Computed values

[transition-state theory on HSE06-D3(BJ)//r2SCAN+rVV10] α-cristobalite SiO2(101) with a single-silanol surface concentration of 4.9 × 10¹⁴ cm⁻², reaction O-AlMe2* + H2O2 → O-AlMe(OMe)* + H2O (oxidant's insertion; following O-H* + AlMe3 → O-AlMe2* + CH4; the grafted Al is bonded to one O and one OH of the surface), A_cell = 1.63 nm² (remark: not checked against measurements; a lower path may exist): log10(r/s⁻¹) per free site from the gas at 1 Torr and 100 °C = 0.2, log10(r/s⁻¹) per free site from the gas at 1 Torr and 200 °C = 0.9, log10(r/s⁻¹) per free site from the gas at 1 Torr and 300 °C = 1.4, log10(r/s⁻¹) per free site from the gas at 1 Torr and 400 °C = 1.8, log_10 k(100 °C) for barrier crossing by the adsorbed reactant (k in s⁻¹) = 1.1, log_10 k(200 °C) for barrier crossing by the adsorbed reactant (k in s⁻¹) = 3.9